According to PBEsol, monoclinic Nb16 O80 Te1 V15 in Cm (remark: the magnetic order is undecided) has a net magnetic moment of 0.0 μB/atom.

According to r²SCAN, omega-Zr in P6/mmm (no spin) has a formation energy of 0.0 eV/atom.